Computed values

Calculations on one Ca atom on substrate-free monolayer 1H-MoS<sub>2</sub> with an isolated O_S point defect in the top S sublayer (adatom arriving from the upper side, at its relaxed position) with r2SCAN+rVV10 yield a Bader charge of Ca of 1.58 e, a shortest Ca-O distance of 2.08 Å, a shortest Ca-S distance of 2.71 Å and a shortest Ca-Mo distance of 3.32 Å. Calculations on the O<sub>F</sub>–V<sub>F</sub> center in CaF<sub>2</sub> in Fm-3m, no. 225 (charge 0, atom: Ca with 1 O at 2.21 Å and 6 F at 2.31 to 2.42 Å, 2.2 Å from the defect) with r2SCAN meta-GGA yield a Bader charge of Ca (ground state) of 1.64 e and a change in the Bader charge of Ca (from the perfect crystal) of -0.05 e.